Computed values

crystal	case	theory	remark	result
amorphous 1:1:2 indium-gallium-zinc oxide	O atom (bonded to 2 Ga and 1 Zn at 1.83 to 2.00 Å), defect-free, melt-quenched sample 1	HSE06 on r2SCAN geometries	such values missed their lab check; a learned potential made the glass	C_Q(¹⁷O) 4.90 MHz
Mo(110) + 0.9 F nm⁻² (terrace)	etch step *MoF2 + *F → MoF3(g) (the Mo is an adatom, and takes F from the terrace), surface unit cell of 1.12 nm²	rev-vdW-DF2//r2SCAN+rVV10	not checked against measurements; the open-shell product is less sure	max_(i<j) (Ej − Ei) along the reaction path, including desorption 4.72 eV